Simulation summary

hydroxylated α-cristobalite SiO2(101) (single silanols, 4.9 OH/nm²), band of the Si-O stretch of OH bonded to Si (the lower in wavenumber of 2 such; 2 modes per cell) at the reacting site after the step O-Ru(C5H5)* + HCOOH → O-Ru(O2CH)* + CpH (earlier: RuCp2 binds at O-H and loses Cp as CpH), A_cell = 1.6 nm²
functional: rev-vdW-DF2
remark: such values missed their lab check in r2SCAN+rVV10; the product may have lower forms
harmonic wavenumber (intensity-weighted mean): 887 cm-1